Simulation summary

1. Pb2TiSnO6 in Fm-3m: SevenNet-0 (machine-learned potential) ΔH_f -1.87 eV atom⁻¹
2. CoAu₂In₂ in P3m1: DFT-PBEsol ΔH_f -0.01 eV atom⁻¹
3. AcLaTl₂Te₃Se in P1: DFT-HSE06 ΔH_f -1.40 eV atom⁻¹
4. Mg₂ScSbO₆ in R3: BEEF-vdW ΔH_f -2.59 eV atom⁻¹
5. Ir₃Ni₂Cu in P4mm: PET-OMat-S (machine-learned potential) ΔH_f 0.09 eV atom⁻¹
6. CsPo in Fm3̄m: DFT-r2SCAN ΔH_f -0.44 eV atom⁻¹
7. ScMoN₂ in Pmm2: PET-MAD-S 1.6 (machine-learned potential) ΔH_f -1.24 eV atom⁻¹
8. Nb₄Ni₃PtSi₈ in I4̄2m: N12 (remark: doubtful: it includes the strain energy of another functional's geometry) ΔH_f -0.79 eV atom⁻¹
9. Mg2Ni in Fm-3m: revTPSS (remark: doubtful: it includes the strain energy of another functional's geometry) ΔH_f 0.18 eV atom⁻¹ [measured: Mg2Ni (hexagonal, P6222): formation enthalpy -12.4 kcal/mol, or -0.179 eV/atom (298 K)]
10. Ca3Ni2O5 in Cmmm: DFT-PBEsol ΔH_f -2.12 eV atom⁻¹
11. In₂SnS₅ in P1: SCAN (remark: doubtful: it includes the strain energy of another functional's geometry) ΔH_f -0.50 eV atom⁻¹
12. Ta₃As₂ in P4/m: DFT-r2SCAN ΔH_f -0.45 eV atom⁻¹